DFT results

Cd2SeTe [P-4m2] by r2SCAN => V/N 32 A^3/atom
Al₄Te₃S [Cm, No. 8] by r2SCAN+D3(BJ) => Te–neighbour distance averaged over the 3 closest atoms 2.654 Å, S–neighbour distance averaged over the 3 closest atoms 2.386 Å